Simulation summary

| crystal | system | method | remark | specific resistance added to the clean boundary's [fΩ m²] | specific resistance [fΩ m²] | mean electron reflection probability [%] | Landauer conductance per area [×10¹⁵ S/m²] |
|---|---|---|---|---|---|---|---|
| C substituting for Si at the (111) twin boundary in MnP-type NiSi | 2.63 solute atoms per nm² | LAK + Landauer transport | the same calculation in r2SCAN missed its lab check on pure metals' clean boundaries; the functionals differ widely on the added resistance; may not be converged | 0.070 | 1.70 | 50.7 | 0.2992 |